tetragonal (P42/nmc) HfO2 with Y on 6.25% of the cation sites and compensating vacancies on 1.56% of the O sites, clamped to the polar phase's (001) plane at -2% biaxial strain, in its own lowest orientation, one quasi-random Hf30Y2O63 cell by r²SCAN+rVV10 (remark: this method missed its lab check) → direction-averaged clamped-strain static permittivity 38.3, static εzz at fixed strain, z along the film normal and the fourfold axis normal to z 47.9, smallest eigenvalue of the static εr tensor at zero strain change 19.9, intermediate principal component of the static permittivity tensor (clamped) 40.1, maximum principal value of the clamped static dielectric tensor (constant strain) 54.9
polar orthorhombic Hf0.5Zr0.5O2 (space group 29) with cation-site Sr at 6.25% and compensating O vacancies on 3.12% of the O sublattice, zero stress, one Hf15Zr15Sr2O62 special quasirandom structure (SQS) by HSE06 (remark: not checked against measurements) → calculated energy band gap (counting any defect levels) 5.16 eV
Rh(C2H4) on the Al/Rh-terminated (110) surface of RhAl by RPBE//rev-vdW-DF2 (remark: the same calculation in rev-vdW-DF2 missed its lab check) → reaction energy of formation from solid rhodium, gaseous CH4 and gaseous H2 2.33 eV
N2 adsorbed on Si-terminated NbSi2(10-12) by RPBE//rev-vdW-DF2 (remark: the same calculation in rev-vdW-DF2 missed its lab check) → energy of adsorption (negative = exothermic) -0.04 eV, E_form using NH3 gas and H2 gas as references 1.57 eV
Si-terminated bare CoSi2(111) surface (outermost trilayer Si-Co-Si), C atom (bonded to 3 H and C; one of 4 alike) of intact adsorbed SiH2(NEt2)2, adsorbed at an areal density of 0.91/nm² by RPBE ΔSCF on r²SCAN+rVV10 geometries (remark: not checked against measurements; partly dissociated, with a bond stretched by over 18%; at best metastable, as a reacted form is lower) → core-level C 1s binding-energy shift (relative to C bonded to 3 H and C in gaseous SiH2(NEt2)2, after adding the adsorbate-free surface's work function) -0.54 eV
single Pt atom on freestanding 1H-WSe2 monolayer with two adjacent Se vacancies in the top Se layer by r²SCAN+rVV10 (remark: not checked against measurements; the path crosses beside the opening) → through-layer migration barrier for an atom landing on the upper face, relative to its landing site 4.42 eV, penetration barrier from below, relative to the landing site 1.12 eV
WN in Pm-3m, Ru_i diffusion by r2SCAN → Bader charge on Ru at the saddle point 0.54 e, magnetic moment of Ru at the transition state 0.0 μB, transition-state relaxation volume 12.3 Å^3, d_min(Ru-N) at the TS 2.08 Å, d_min(Ru-W) at the TS 2.69 Å
gas-phase oxidative addition of NH3 to W(CO)5 to form WH(NH2)(CO)5 by PW6B95-D3(BJ)//ωB97X-D3(BJ) (remark: the same calculation in ωB97M-V missed its lab check on activation energies) → H(TS) − H(separated reactants) at 298 K on the singlet (S = 0) surface 87.5 kJ mol⁻¹
In-Ga-Zn oxide (amorphous, 4:2:3 metal atomic ratio), O atom (bonded to 2 In and 2 Zn; 3.68 Å from the defect) at interstitial H (charge -1; as a hydroxyl; nearest metals Zn at 2.3 Å, Ga at 2.5 Å, Zn at 2.6 Å, In at 2.8 Å and Zn at 2.9 Å) by LAK on r²SCAN geometries (remark: such values missed their lab check; a learned potential made the glass; it may ionize in a larger cell; metals trap two of the electrons, and in HSE06 such forms are almost never as stable as charge +1; includes a lasting rearrangement of the glass) → oxygen-17 quadrupolar coupling C_Q -1.02 MHz
the gas-phase dissociation AlH(nBu) → AlH + nBu by r²SCAN-D4//ωB97X-D3(BJ) (remark: not checked against measurements) → bond dissociation energy D_0 1.91 eV
monoclinic Hf0.5Zr0.5O2, space group P21/c, polar-phase (111) in-plane lattice, ε∥ = +1%, this phase in its lowest-energy epitaxial orientation, single quasirandom Hf16Zr16O64 supercell by HSE06 on r²SCAN+rVV10 geometries (remark: not checked against measurements) → energy relative to the polar orthorhombic Pca2_1 film 29.6 meV per formula unit
alpha-quartz SiO2 in P3_221, B substitutional on Si next to the Cu interstitial (B_Si–Cu_i), charge 0, C1 symmetry, local vibrational mode: the highest of 4, mostly of atoms other than the defect's B, in a phonon gap by r2SCAN → normalised kinetic energy distribution (KED) weight of the Si atom contributing 3rd most to the mode out of 3 nearby 0.03
one Hf atom on a free-standing pristine MoTe2 monolayer with the trigonal prismatic 1H structure by rev-vdW-DF2 on r²SCAN+rVV10 geometries (remark: the same calculation in r2SCAN+rVV10 missed its lab check; the top is a crossing of two electronic states) → energy at the top of the pass-through barrier, relative to the atom far from the sheet -1.61 eV
β-Si3N4 in P6_3/m, C substitutional on Si next to an O substitutional on N (CSi–ON), energetically preferred configuration in each charge state by r2SCAN (remark: not checked against measurements) → Ω_rel at q = 0 -5.5 Å^3
gas-phase dissociation Ru(tBu-dad)⁻ → Ru⁻ + tBu-dad, tBu-dad: 1,4-di-tert-butyl-1,4-diazabutadiene by ωB97M-V//ωB97X-D3(BJ) (remark: not checked against measurements; an atom's spin-orbit lowering may be too small) → dissociation energy at 0 K 1.90 eV
isolated slab with 6 metal-atom layers built from bulk ferroelectric Pca21 ZrO2 in the (001) orientation, polar axis c, each side gains 2 HCl for every 27 Å² cell, face names follow the film's polarization when cut by r²SCAN+rVV10 (remark: not checked against measurements; the film left that phase as it relaxed, and what it became depends on the search) → layer-resolved ECoN, cation layer 1 from the positive (P+) polar surface 6.7, layer-resolved ECoN, cation layer 2 from the positive (P+) polar surface 6.9, layer-resolved ECoN, cation layer 3 from the positive (P+) polar surface 6.8, layer-resolved ECoN, cation layer 4 from the positive (P+) polar surface 6.8, layer-resolved ECoN, cation layer 5 from the positive (P+) polar surface 6.9, layer-resolved ECoN, cation layer 6 from the positive (P+) polar surface 6.7
gaseous B2H6⁺, doublet, cation of: diborane by ωB97X-D3(BJ) → least positive Hirshfeld charge at a single B center 0.20 e, most positive stockholder (Hirshfeld) charge of any B atom 0.21 e, least positive Hirshfeld charge at a single H center 0.05 e, most positive stockholder (Hirshfeld) charge of any H atom 0.14 e, lowest Hirshfeld spin population on a single B atom 0.12, maximum Hirshfeld atomic spin population for B 0.25
Ba5Ga5Pb in P-6m2, DFT-r2SCAN optimised crystal structure by PBEsol + Boltzmann transport with a constant mean free path (remark: the same calculation in r2SCAN missed its lab check; may not be converged) → effective carrier density derived from the magnitude of the averaged Hall coefficient at 295 K 0.575 ×10²² cm⁻³, Hall mobility per nm of mean free path at 295 K 2.93 cm2/V·s
In-Ga-Zn oxide (amorphous, 3:1:2 metal atomic ratio), O atom (bonded to 3 In and 1 Zn at 1.99 to 2.20 Å), defect-free quenched configuration #1 by r2SCAN (remark: such values missed their lab check; a learned potential made the glass) → oxygen-17 quadrupolar coupling C_Q -1.84 MHz, asymmetry parameter η of the electric field gradient tensor 0.54
gaseous BH2(PH3), name: dihydrido(phosphine)boron by binary-encounter-Bethe (BEB) theory on Hartree-Fock orbitals with an ωB97M-V threshold (remark: not checked against measurements) → σ_ion (total, electron impact, 50 eV) 7.66 Å², σ_ion (total, electron impact, 70 eV) 7.72 Å², σ_ion (total, electron impact, 100 eV) 7.19 Å², σ_ion (total, electron impact, 200 eV) 5.34 Å², σ_ion (total, electron impact, 500 eV) 2.98 Å², σ_ion (total, electron impact, 1000 eV) 1.77 Å²
pristine W(110), reaction Zr(NMe2)4 → Zr(NMe2)3* + NMe2* (Zr(NMe2)4 = tetrakis(dimethylamido)zirconium) at a full inhibitor layer of acetic acid (bound by AcOH → C2H3O2* + ½ H2; 7.4 per nm²), less one molecule per cell,, 1.48 nm² of surface per supercell by optB88-vdW//r²SCAN+rVV10 (remark: not checked against measurements; the inhibitors move aside, over an unknown barrier) → reaction energy from the separated reactants to the adsorbed products 1.08 eV
P_Ru at the Σ5(310)[001] STGB in RuAl (CsCl structure), solute coverage 1.18 atoms/nm² by r2SCAN (remark: not checked against measurements) → energy of segregation from the same kind of site in bulk RuAl to the most stable site (negative if bound) -2.39 eV
substitutional Cl on Si sites at the (113) twin boundary of C54-TiSi2, substituting on the most open Si site, one solute atom per 0.72 nm², with a the shortest axis and c the longest by r2SCAN (remark: not checked against measurements) → E_seg relative to a substitutional site in bulk TiSi2 (negative if bound) -0.94 eV
pristine Cu(111), reaction C4H10O3P* + H2O → BuPO3H2 + OH* at a full inhibitor layer of butylphosphonic acid (bound by BuPO3H2 → PC4H10O3* + ½ H2; 5.4 per nm²), 1.48 nm² of surface per supercell by optB88-vdW//r²SCAN+rVV10 (remark: r2SCAN+rVV10 missed its lab check on layers' densities and losses; includes a rearrangement of the surface; other bonds change too) → transition-state energy relative to the adsorbed state 0.68 eV